Calculated properties

Within RPBE//rev-vdW-DF2, Ir(100) with adsorbed CCH2CC(O)O (remark: the same calculation in rev-vdW-DF2 missed its lab check) is found to have a formation energy E_f with respect to gaseous CH4, H2O and H2 of 5.92 eV.